At the DFT-HSE06 level, a substitutional indium impurity at the hafnium site (In_Hf) in hafnium dioxide (No. 29) (charge -2, spin 1/2, about C1 symmetry, nucleus: O with 3 Hf at 2.10 to 2.17 Å and 1 In at 2.26 Å, 2.26 Å from the atom with the most spin) (remark: this charge is never the stable one; the electron may be partly the host's own) shows a ¹⁷O HFC principal value Aii (lowest in magnitude) of -80.9 MHz, a ¹⁷O HFC principal value Aii (second largest in magnitude) of -81.1 MHz, a ¹⁷O principal hyperfine coupling constant (largest in magnitude) of -97.4 MHz and a core correction A1c to the ¹⁷O Fermi-contact hyperfine coupling of 3.02 MHz.